{"formula": "RbLiO", "sg": "P4/nmm", "xc": "HSE06+D3", "magnetic moment [μB/atom]": 0.0}